LDA run on HfTaS₂Se₂ (space group P2/m), two-dimensional (2D) nanosheet, 1 ML finished: calculated E_gap = 0.00 eV
r2SCAN run on TiMoTe₄ (space group P-6m2) finished: electronic DOS in a window of about ±0.4 eV centered on the Fermi energy = 0.328 states/eV per atom
PBEsol run on SrCuZnGe₂ (space group I-4m2) finished: V/N = 18.6 Å3/atom
HSE06+D3(BJ) run on Mg₂BeCd₂Te₅ (space group R3m) finished: calculated maximum bandgap in the neighbourhood of the Fermi energy = 2.110 eV, calculated energy of the lowest unoccupied state relative to the highest occupied state = 2.110 eV
r2SCAN run on rhombohedral BFO, neutral V_O defect, 40-atom supercell, referenced to the pure elements finished: defect formation enthalpy ΔHf = 3.92 eV
r2SCAN run on Ga₄As₃Bi (space group Pmm2), Si_As defect (site 1 of 2), Si doping level: 16.7% finished: electronic DOS in a window of about ±0.4 eV centered on the Fermi energy = 0.141 states/eV per atom
vdW-DF-cx run on Hf₅S₆Se₄ (space group P3m1), Bi_Hf defect (site 4 of 5), 1-in-15 replacement (remark: doubtful: it includes the strain energy of another functional's geometry) finished: substitution energy E_sub = 4.88 eV
PBE run on GeSi₅N₈ (space group I-4), C_N defect (next to 1 Ge and 2 Si), 1-in-16 replacement finished: lattice parameter along the a axis = 6.584 Å, unit-cell edge length c = 6.630 Å, average bond length at the dopant site (3 nearest neighbors) = 1.850 Å, per-atom volume change ΔV/V0 = 1.159 %
PBEsol run on Ga₄As₃P (space group P-43m) finished: bulk modulus = 73 GPa
LDA run on AgAl, (11-20) film, about 9 Å thick, with Sn for the outermost Al (remark: doubtful) finished: electronic DOS in a window of about ±0.2 eV centered on the Fermi energy = 0.408 states/eV per atom
PET-OMat-S (machine-learned potential) run on TaAsCl (space group P-6m2), Se_Cl defect, 1-in-8 replacement (remark: doubtful: it includes the strain energy of another functional's geometry) finished: substitution energy E_sub = -0.11 eV
r2SCAN run on Ba₂CuO₃ (space group Immm), (001) surface, 6.5 Å slab finished: electron work function = 1.42 eV
PBE0@PBE run on SnO₂ (stannic oxide) (space group P3₁21) finished: calculated min. direct gap = 4.019 eV; vs measured: SnO2 (P42/mnm): band gap 3.6 eV (bulk)
PBE+D3 run on wurtzite carborundum, (11-20) surface, 9.2 Å film with H-terminated surfaces finished: CBM depth below vacuum = 2.26 eV
LDA run on TaW₃GeSi₇ (space group Cm) finished: electronic DOS in a window of about ±0.4 eV centered on the Fermi energy = 0.225 states/eV per atom
SevenNet-0 (machine-learned potential) run on Ga2Te5 (space group I4/m), Sn substituting for Ga, 1 in 8 finished: substitution energy E_sub = 0.42 eV